{"formula": "Ru(C6H6)(chd)/N2O thermal ALD process for Ru on Ru(0001)", "case": "doses: 10 Pa for 2 s then 100 Pa for 10 s, with 5 s purges, chd: 1,3-cyclohexadiene", "xc": "a mean-field microkinetic model on optB88-vdW//rev-vdW-DF2 (worse than guessing on published processes)", "remark": "this model missed its lab check; the model has no sink for the precursor's carbon, so any that stays limits growth", "lowest temperature of the ALD window (scanned from 50 to 400 °C) [°C]": 325}
{"formula": "Rh(Me-amd)(CO)2/purge/O2/purge/H2/purge sequence for thermal ALD of Rh on Rh(111)", "case": "doses: 10 Pa for 2 s then 100 Pa for 10 s then 100 Pa for 10 s, with 5 s purges, Me-amd: N,N'-dimethylacetamidinate", "xc": "a mean-field microkinetic model on rev-vdW-DF2 (worse than guessing on published processes)", "remark": "this model missed its lab check; depends on steps whose barriers are unknown; the model has no sink for the precursor's carbon, so any that stays limits growth; the precursor may go on decomposing, so the real window may end far lower; the film may be impure; the window has gaps", "lowest temperature of the ALD window (scanned from 50 to 400 °C) [°C]": 175}
{"formula": "thermal ALD of Ir on Ir(211) using Ir(acac)(CO)2 and O2", "case": "doses: 10 Pa for 2 s then 100 Pa for 10 s, with 5 s purges, acac: acetylacetonate", "xc": "a mean-field microkinetic model on rev-vdW-DF2 (worse than guessing on published processes)", "remark": "this model missed its lab check; every site acts as a step edge in the model; the precursor already loosens a ligand as it lands; the model has no sink for the precursor's carbon, so any that stays limits growth; the precursor may go on decomposing, so the real window may end far lower; the film may be impure", "lowest temperature of the ALD window (scanned from 50 to 400 °C) [°C]": 200}